Calculated properties

Al8Ge [I4/mmm]; DFT-PBEsol; mean atomic volume: 16.4 Å³ per atom
scandium copper silver selenide Sc₂CuAgSe₄ [Cm, #8]; PET-OMat-S+D3(BJ) (machine-learned potential); mean atomic volume: 21.3 Å³ per atom
TiAuAl₂ intermetallic [P4/mmm, #123]; DFT (LDA); mean atomic volume: 15.2 Å³ per atom
PdAg₃ intermetallic [Pm-3m, #221]; DFT (LDA); mean atomic volume: 15.5 Å³ per atom